Simulation summary

According to r2SCAN+rVV10, the KAlH$_{4}$P$_{4}$O$_{14}$ ($\bar{1}$22) surface (P$\bar{1}$) (terminated by H (out of HPO) over HO$_{2}$ (out of HPO$_{6}$), HPO, PO$_{4}$ (out of HPO$_{6}$), KAl, HPO$_{6}$, PO (out of HPO) and HPO, from the bulk band edges) has an ionisation energy of 7.14 eV.
At the r²SCAN level, the ordered Mg$_{0.25}$Cd$_{0.75}$O (210) surface (P$\bar{4}$3m) (terminated by a half layer of MgCd over O, from the bulk band edges) shows an ionisation energy of 5.62 eV.
According to r2SCAN+rVV10, the MgInBr$_{3}$ (100) surface (Pnma) (terminated by In over Br, Br, Mg, In, Br, Br and Mg, from the bulk band edges) has an ionisation energy of 4.78 eV.
At the r²SCAN level, the LiBeP (001) surface (P4/nmm) (terminated by Li over P, from the bulk band edges) shows an ionisation energy of 3.15 eV.
At the HSE06 level, the (101) surface of CaMoO4 (I41/amd) (ending in O over Mo, O and 2 O, from the bulk band edges) shows an ionisation energy of 10.37 eV.
At the r²SCAN level, the Sr$_{2}$CrN$_{3}$ (110) surface (P$\bar{1}$) (terminated by Sr over 2 N, from the bulk band edges) (remark: The ionisation energy lies outside the usual range, so it may be wrong) shows an ionisation energy of 1.43 eV.
According to r²SCAN, the NaCl-type TmN (110) surface (terminated by a half layer of TmN over TmN, from the bulk band edges) (remark: 4f levels left out) has an ionisation energy of 3.55 eV.
According to r2SCAN+U+rVV10, the CoCl$_{2}$·H$_{2}$O (110) surface (Pna2$_{1}$) (terminated by H over H and O, from the bulk band edges) has an ionisation energy of 6.63 eV.
At the HSE06 level, the Sr$_{2}$ZnO$_{3}$ (001) surface (Pnma) (terminated by Zn over O, from the bulk band edges) shows an ionisation energy of 5.77 eV.
At the r²SCAN level, the NbVO$_{5}$ (100) surface (Pnma) (terminated by O over V, from the bulk band edges) shows an ionisation energy of 8.66 eV.
According to r2SCAN+rVV10, the C$_{14}$H$_{18}$O$_{12}$S$_{2}$Zn (021) surface (P$\bar{1}$) (terminated by O over 3 H, from the bulk band edges) has an ionisation energy of 6.23 eV.
At the HSE06 level, the (0001) surface of BiSb3Te6 (R3m) (ending in Te over Sb, Te, Sb, Te, Te and Sb, from the bulk band edges) shows an ionisation energy of 4.83 eV.
According to r2SCAN+U, the Fe$_{2}$(SeO$_{4}$)$_{3}$ (001) surface (P2$_{1}$/c) (terminated by O over O and 2 O, from the bulk band edges) has an ionisation energy of 9.02 eV.
According to r2SCAN+U, the CaNiSi$_{2}$O$_{6}$ clinopyroxene (010) surface (terminated by a half layer of O over Ca, from the bulk band edges) has an ionisation energy of 7.13 eV.
According to HSE06, the Ba$_{2}$FeSbS$_{5}$ (100) surface (Pnma) (terminated by S over Sb, from the bulk band edges) has an ionisation energy of 6.30 eV.
According to HSE06, the Dy$_{2}$O$_{3}$ (01$\bar{1}$1) surface (P$\bar{3}$m1) (terminated by O over Dy, from the bulk band edges) (remark: 4f levels left out) has an ionisation energy of 6.39 eV.